Computed values

Ru(0001) (clean surface), reaction HfCp(NMe2)3 → Hf(C5H5)(NMe2)2* + NMe2* (HfCp(NMe2)3 = (cyclopentadienyl)tris(dimethylamido)hafnium) at a full inhibitor layer of pivalic acid (bound by tBuCOOH → C5H9O2* + ½ H2; 3.8 per nm²), less one molecule per cell,, 1.57 nm² cell; r2SCAN+rVV10 (remark: the inhibitors move aside, over an unknown barrier); reacting Hf-N distance at the transition state 3.19 Å; reacting N-Ru distance at the transition state 2.22 Å